Simulation summary

We ran PET-OMat-S (machine-learned potential) on Ba$_{2}$CN$_{2}$Br$_{2}$ (space group C2/m) and found that its formation energy is -1.55 eV per atom.
When In-site Cd in Au$_{3}$Ag$_{7}$In$_{2}$ (space group P2/m) (1 in every 4 substituted) is calculated with r2SCAN-L, the density of states within about 0.4 eV of the Fermi level is 0.314 states/eV per atom.
We ran HSE06 on a (001)-oriented Ni$_{2}$PtF$_{8}$ surface (space group C2/m) (12.5 Å thick) (remark: not the ground state) and found that its surface energy is 0.13 J/m².
When SbAsN$_{2}$O$_{2}$ (space group P1) is calculated with r2SCAN, the density is 4.098 g/cm³, the mean distance to the nearest neighbour is 1.778 Å, the mean distance from Sb to its 4 nearest neighbours is 1.942 Å and the mean distance from As to its 4 nearest neighbours is 1.751 Å.